First-principles data

[r2SCAN+rVV10] Ti4Cu2O in Fd-3m: E_form = -1.0 eV/atom
[SOGGA11] monoclinic MnCuBr6 in C2/m, Bi-for-Cu substitution (BiCu), substituted fraction x = 1/4 (remark: doubtful: it includes the strain energy of another functional's geometry): energy of substitution = -2.7 eV
[DFT-HSE06] trigonal Ni5Ru2Ge2Si2 in P3m1, Cu-for-Ni substitution (CuNi) (next to 1 Ge, 3 Ni, 6 Ru and 4 Si), substituted fraction x = 1/15 (remark: doubtful): energy of substitution = 0.7 eV
[r2SCAN+D3(BJ)] Sn2Mo2S5Se3 in Cm: E_form = -0.5 eV/atom